First-principles data

* Si(NH3)2F4 (P21/c): r²SCAN+rVV10 elastic stiffness C44 24.1 GPa, elastic stiffness C55 8.2 GPa, elastic stiffness C66 4.5 GPa, elastic stiffness C15 -9.7 GPa, elastic stiffness C25 -14.3 GPa, elastic stiffness C35 -1.9 GPa
* tetragonal intermetallic AgAuZn2 (#123): r2SCAN spectral position of the reflectivity minimum 550 nm, reflectivity at the dip 70 %
* monoclinic silver tin antimonide AgSn2Sb3 (#9): r²SCAN+rVV10 Ag 4d projected DOS at the Fermi level (states/eV per Ag atom) 0.018, Sn 5s projected DOS at the Fermi level (states/eV per Sn atom) 0.015, Sn 5p projected DOS at the Fermi level (states/eV per Sn atom) 0.019, Sb 5s projected DOS at the Fermi level (states/eV per Sb atom) 0.006, Sb 5p projected DOS at the Fermi level (states/eV per Sb atom) 0.067
* monoclinic palladium gold telluride Pd3AuTe8 (#12): r²SCAN+rVV10 Drude plasma frequency 5.05 eV, r.m.s. Fermi speed 6.65 ×10⁵ m/s, bulk resistivity × electron mean free path 14.1 ×10⁻¹⁶ Ω m², ħω_p,min 4.84 eV, largest principal plasma frequency 5.17 eV, ρλ along the most favorable axis 13.5 ×10⁻¹⁶ Ω m²
* cubic Cu3AsO4 (#215): GW (G0W0 from HSE06) Z factor at the valence band edge 0.70, quasiparticle weight at the conduction band minimum 0.80
* Na3ReO5 (P3121): r2SCAN pressure coefficient of the band gap dE_g/dP 14.3 meV/GPa, calculated ∂Eg/∂(ln V) -0.72 eV, calculated direct band gap deformation potential ∂Eg,dir/∂ln V -0.76 eV, hydrostatic bulk modulus 50.3 GPa
* monoclinic lutetium nickel fluoride LuNiF6 (#12): r²SCAN+U avg. Bader vol. (Lu) 12.0 Å^3, avg. Bader vol. (Ni) 6.9 Å^3, avg. Bader vol. (F) 15.4 Å^3
* tetragonal intermetallic TiVPd (#129): r2SCAN largest sphere-integrated spin magnetic moment 0.71 μB
* orthorhombic intermetallic Y5RuAu2 (#55): r2SCAN n(Y 4d) per atom summed over filled states 2.0, EF-referenced center of mass of the occupied Y 4d partial DOS -1.80 eV, n(Ru 4d) per atom summed over filled states 7.6, EF-referenced center of mass of the occupied Ru 4d partial DOS -2.02 eV, n(Au 5d) per atom summed over filled states 9.6, EF-referenced center of mass of the occupied Au 5d partial DOS -5.03 eV
* tetragonal TaCu2Pb2Ba2O8Cl (#123): r2SCAN average electron effective mass 1.10 m₀
* tetragonal intermetallic CaY2Mg (#99): r2SCAN real permittivity ε′ at 633 nm -3.6, Im(ε) at 633 nm 15
* hexagonal intermetallic Ti3Ni2Au3 (#189): r2SCAN average interband ε₂ between 800 and 2500 nm 39
* hexagonal yttrium platinum boride YPt2B (#180): r2SCAN Y 4d projected DOS at the Fermi level (states/eV per Y atom) 0.41, Pt 5d projected DOS at the Fermi level (states/eV per Pt atom) 0.072, B 2p projected DOS at the Fermi level (states/eV per B atom) 0.11
* trigonal titanium niobium tin nitride Ti3NbSn2N2 (#156): r2SCAN formation enthalpy -1.0 eV/atom
* triclinic CuNi2Ti3P6O24 (#1): r²SCAN+U n(P 3p) per atom summed over filled states 1.0, centroid of the occupied P 3p PDOS (E_VBM = 0) -5.94 eV, n(O 2p) per atom summed over filled states 5.0, centroid of the occupied O 2p PDOS (E_VBM = 0) -3.72 eV
* tetragonal intermetallic CaZrTiIr2 (#119): r2SCAN spectral position of the reflectivity minimum 390 nm, reflectivity at the dip 39 %
* orthorhombic intermetallic Ba2LaIn3 (#65): r2SCAN n(In 5s) per atom summed over filled states 1.5, EF-referenced center of mass of the occupied In 5s partial DOS -5.13 eV, n(In 5p) per atom summed over filled states 2.4, EF-referenced center of mass of the occupied In 5p partial DOS -1.23 eV
* Sr2Ag2Ge (C2/m): r2SCAN n(Ag 4d) per atom summed over filled states 9.9, EF-referenced center of mass of the occupied Ag 4d partial DOS -4.88 eV, n(Ge 4s) per atom summed over filled states 1.7, EF-referenced center of mass of the occupied Ge 4s partial DOS -8.05 eV, n(Ge 4p) per atom summed over filled states 3.9, EF-referenced center of mass of the occupied Ge 4p partial DOS -1.64 eV
* monoclinic intermetallic CrGa2Al8 (#12): r2SCAN avg. Bader vol. (Cr) 15.3 Å^3, avg. Bader vol. (Ga) 19.6 Å^3, avg. Bader vol. (Al) 14.8 Å^3
* tetragonal intermetallic HfZrPdAu (#99): r2SCAN shortest Hf–Pd bond length 2.78 Å, shortest Zr–Au bond length 2.86 Å
* orthorhombic ZrAt2Cl (#63): r²SCAN+rVV10 formation enthalpy -1.3 eV/atom
* rhombohedral lanthanum gadolinium zirconium oxide La3GdZr4O14 (#166): r2SCAN 300 K effective density of valence-band states NV 1.9e+20 cm⁻³, ΔE to next VB (same spin) 0.00 eV, depth of the opposite-spin valence-band top below the VBM 0.04 eV
* orthorhombic intermetallic Rh6Zn5Sn (#65): r2SCAN volume-normalised absorption cross-section of a small spherical particle in water over 400–700 nm 18 μm²/μm³, volume-normalised absorption cross-section of a small spherical particle in water over 700–1350 nm 7.9 μm²/μm³
* orthorhombic intermetallic V6Fe5Ni (#71): r2SCAN magnetic moment per atom 0.1 μB per atom